| Compound | Space group | Case | Functional | Remark | Result |
|---|---|---|---|---|---|
| alpha-TiNI | Pmmn | neutral I antisite on the Ti site, periodic cell with 24 atoms | PBE+D3(BJ) | doubtful | net spin magnetization integrated over the cell 0.223 Bohr magnetons; largest local spin magnetic moment μ_spin 0.030 Bohr magnetons |
| trigonal ZnAl2SiO6 | P-3m1 | Nb incorporated on the Si sublattice, 1/4 substitution | PBE+D3(BJ) | doubtful: the moment doesn't fit the electron count, so bands are partly filled on this k-mesh | net spin magnetization integrated over the cell 1.221 Bohr magnetons; largest local spin magnetic moment μ_spin 0.915 Bohr magnetons |
| GaAl6N7 | R3m | Hg substituting for Al (site 4 of 6), 16.7% Hg | PBEsol | doubtful | net spin magnetization integrated over the cell 1 Bohr magnetons; largest local spin magnetic moment μ_spin 0.651 Bohr magnetons |
| rhombohedral ordered MgS0.375Se0.625 | R3m | As incorporated on the S sublattice (site 3 of 3), doped with 11.1% arsenic | LDA | - | net spin magnetization integrated over the cell 1 Bohr magnetons; largest local spin magnetic moment μ_spin 0.566 Bohr magnetons |
| orthorhombic ordered W0.25Mo0.75Se2 | Pmm2 | neutral Mo antisite on the Se site (site 1 of 4), periodic cell with 24 atoms | rev-vdW-DF2 | doubtful | net spin magnetization integrated over the cell 2.002 Bohr magnetons |
| trigonal CdHgZnTe3 | P3m1 | Ga incorporated on the Cd sublattice, 1/4 substitution | PBE | doubtful: the moment doesn't fit the electron count, so bands are partly filled on this k-mesh | net spin magnetization integrated over the cell 0.636 Bohr magnetons; largest local spin magnetic moment μ_spin 0.101 Bohr magnetons |
| Li2TaNbO6 | R3 | neutral H interstitial, 40-atom cell | RPBE | doubtful | net spin magnetization integrated over the cell 0.327 Bohr magnetons; largest local spin magnetic moment μ_spin 0.104 Bohr magnetons |
| orthorhombic HfSn3O8 | Pmmm | neutral missing Sn atom (site 3 of 3), periodic cell with 24 atoms | PBEsol | - | net spin magnetization integrated over the cell 3.99 Bohr magnetons; largest local spin magnetic moment μ_spin 0.469 Bohr magnetons |
| trigonal ordered CuIn0.5Ga0.5O2 | P-3m1 | neutral missing Ga atom, periodic cell with 32 atoms | LDA | - | net spin magnetization integrated over the cell 3 Bohr magnetons; largest local spin magnetic moment μ_spin 0.271 Bohr magnetons |
| trigonal ordered Hg0.25Zn0.75S0.75Se0.25 | P3m1 | Au incorporated on the Hg sublattice, 1/4 substitution | PBE+D3(BJ) | doubtful: the moment doesn't fit the electron count, so bands are partly filled on this k-mesh | net spin magnetization integrated over the cell 0.556 Bohr magnetons; largest local spin magnetic moment μ_spin 0.153 Bohr magnetons |
| rhombohedral TiVO3 | R3c | Pb incorporated on the vanadium sublattice, doped with 25% lead | r2SCAN | not the ground state | net spin magnetization integrated over the cell 8.999 Bohr magnetons; largest local spin magnetic moment μ_spin 2.397 Bohr magnetons |
| tetragonal Mn3O4 | I4_1/amd | N incorporated on the O sublattice, 1/16 substitution | PBE | not the ground state; doubtful: the moment doesn't fit the electron count, so bands are partly filled on this k-mesh | net spin magnetization integrated over the cell 50.81 Bohr magnetons; largest local spin magnetic moment μ_spin 3.855 Bohr magnetons |